Calculated properties

formula  space group  case  method  number of unpaired non-4f electrons (q = +1)  number of unpaired non-4f electrons (q = 0)
MgAl<sub>2</sub>O<sub>4</sub> spinel  Fd-3m, cubic  Gd at the Al position  r2SCAN  1  0.0